Formula	Space group	Case	Functional	Remark	Magnetic moment per atom [Bohr magnetons per atom]
tetragonal FePt2W(110) slab	P4/mmm	3.8 Å thick film	HSEsol	doubtful: the run may have ended in a false, metastable or unconverged electronic or spin state	0.97
tetragonal AlCoIrPt(110) slab	P4mm	7.8 Å thick film	r²SCAN	-	0.63
monoclinic NiC4N2H8O4	C2/m	two-dimensional (2D) nanosheet, number of layers: 2	HSE06	-	0.11
V10Mn	C2/m	(001) surface, 4.9 Å film	r2SCAN+rVV10	doubtful	0.66